Computed values

We ran r2SCAN on the midpoint of the slip by 1/6[11-2] on (111) in a random fcc Cu0.833Ni0.167 alloy (without segregation) (remark: rough) and found that its rigid-body expansion along the fault-plane normal is 0.06 Å.
We ran B2GP-PLYP-D3(BJ)//ωB97X-D3(BJ) on the gas-phase dissociation BCl3(OMe2) → BCl3 + Me2O (remark: not checked against measurements) and found that its ΔE_diss(0 K) is 0.52 eV.